Computed values

r²SCAN+rVV10 run on (201)-oriented C16H12CoN6S2 surface (space group #15), H termination above S (out of C2HNS), H (out of C2HNS), C (out of CH), C2H, H (out of CHN), half a plane of H2N2, CN (out of CHN), C, H (out of CH), C, H, C2NS (out of C2HNS), Co, C2HN (out of C2HNS) and C finished: outer atoms move out from slab middle (H) = -0.06 Å
r²SCAN run on (101)-oriented Nd1 P2 Rh2 surface (space group #129), half a plane of Nd termination above RhP finished: outer atoms move out from slab middle (Nd) = -0.23 Å
r²SCAN run on (110)-oriented zircon-type TmVO4 surface, 2 O termination above TmV finished: outer atoms move out from slab middle (O) = 0.04 Å
r²SCAN run on (31-42)-oriented B6 Ga1 O18 Sc1 Sr6 surface (space group #148), SrO (out of Sr2B3O4) termination above half a plane of O, half a plane of O, SrB3O3 (out of Sr2B3O4) and SrO finished: outer atoms move out from slab middle (O) = 0.02 Å, outer atoms move out from slab middle (Sr) = -0.18 Å